AlBe<sub>3</sub>CuO<sub>5</sub> [P6<sub>3</sub>mc] | GGA-PBEsol | net magnetic moment μ: 0.00 Bohr magnetons per atom
Cl<sub>6</sub>LuY [Fdd2] | r2SCAN meta-GGA | average volume per atom: 31.6 Å^3/atom